Computed values

| Crystal | Space group | System | Theory | Remark | Result |
|---|---|---|---|---|---|
| Na2SrSbF | P4/mmm | on the lattice of Na2SrBiF | GW (G0W0@PBEsol) | - | computed smallest valence-to-conduction band gap at the same k-point 1.855 eV |
| SrCa2Ga | P4mm | - | PBEsol | - | electron-phonon resistivity at 300 K 34 μΩ·cm |
| BiInO2S | P4mm | - | BEEF-vdW | - | computed band gap 1.8 eV |
| Mn3Pt2 | P4/mmm | +2% uniaxial strain along [100] | AM05 | not the ground state; doubtful | mean density of states in a window of roughly ±0.2 eV centred on E_F 0.777 states/eV per atom; degree of spin polarisation around E_F 10.80 %; maximum local spin moment 3.674 Bohr magnetons |
| Hf5Ni | P4/mmm | - | PBEsol+SOC | - | mean density of states in a window of roughly ±0.2 eV centred on E_F 1.052 states/eV per atom |
| WPt3In2 | P4/mmm | - | HSE06 | - | lowest ω_opt(Γ) (< 0 if imaginary) 38.43 cm-1 |
| ordered Na1.5Li0.5ZrSe3 | C2/m | - | PBEsol | - | electron effective mass 0.63 m₀ |
| YCu3As2 | P-3m1 | - | HSE06 | - | lowest ω_opt(Γ) (< 0 if imaginary) 79.86 cm-1 |